Calculated properties

crystal  case  method  d_min(Nb-Nb) in the cluster [Å]  nearest-neighbor distance to a surface Se atom [Å]  net Bader charge of the cluster [e]  Σm_Hirshfeld over the cluster atoms (spin only) [Bohr magnetons]  binding energy of the cluster to the surface, relative to the free cluster in the same frozen geometry (positive if bound) [eV]
a 4-atom Nb cluster on monolayer WSe2  lowest heaped or upright form  r2SCAN+rVV10  2.43  2.49  1.58  0.3  3.40